layered hexagonal (held flat) Al0.75Sc0.25N with Ga on 8.33% of the cation sites (clamped to the wurtzite phase's (0001) plane at -2% biaxial strain, one quasi-random Al32Sc12Ga4N48 cell) was studied in HSE06 on r²SCAN+rVV10 geometries (remark: this method missed its lab check), where its theoretical band gap (counting any defect levels) equals 3.02 eV.
La-substituted BaTiO₃ perovskite (2 La replacing Ba, 1 Ba vacancy, 8-f.u. cell) (most stable of the configurations tested, unstressed, monoclinic Cm) was studied in DD-PBE0 on r²SCAN+rVV10 geometries (remark: not checked against measurements), where its theoretical band gap equals 3.56 eV.
Within LDA, a (110) superlattice composed of the perovskites SrTiO₃ and BaTiO₃ (space group Pm, 1 then 1 cation planes repeated, no applied stress) (remark: not checked against measurements) is found to have a theoretical band gap of 1.92 eV.
Within r²SCAN+rVV10, the antipolar Pbca phase of Hf₀.₅Zr₀.₅O₂ with 6.25% Ge substitution on the cation sublattice (epitaxially strained to the (001) plane of the polar phase at +1% biaxial strain, in its own lowest-energy orientation, single Hf₁₅Zr₁₅Ge₂O₆₄ SQS) (remark: not checked against measurements) is found to have a theoretical band gap (counting any defect levels) of 3.81 eV.
the antipolar Pbca phase of Hf₀.₅Zr₀.₅O₂ with 6.25% Si substitution on the cation sublattice (zero external stress, random alloy modelled by one Hf₁₅Zr₁₅Si₂O₆₄ SQS) was studied in r²SCAN+rVV10 (remark: not checked against measurements), where its theoretical band gap (counting any defect levels) equals 4.15 eV.
wurtzite-structure AlN with an overall cation-site Sc fraction of 16.7% and the dopants placed only in every other basal plane (free of stress, Al₄₀Sc₈N₄₈ per cell, easiest unconstrained route found for 180° polarization switching in 48 formula units) was studied in HSE06 on r²SCAN+rVV10 geometries, where its theoretical band gap (at the transition state) equals 4.46 eV.
wurtzite-structure AlN with 8.33% of its cation sites occupied by Sc ((0001) layer, +1% biaxial strain, one quasi-random Al₄₄Sc₄N₄₈ structure, lowest polarization-inversion path found with no constraint on the path, 48 formula units) was studied in HSE06 on r²SCAN+rVV10 geometries, where its theoretical band gap (at the transition state) equals 4.81 eV.
Within r2SCAN, the noncentrosymmetric orthorhombic Pca2₁ polymorph of Hf₀.₅Zr₀.₅O₂ ((111) epitaxial film, +1% biaxial strain, alloy modeled by one Hf₁₆Zr₁₆O₆₄ SQS) (remark: not checked against measurements) is found to have a theoretical band gap of 4.55 eV.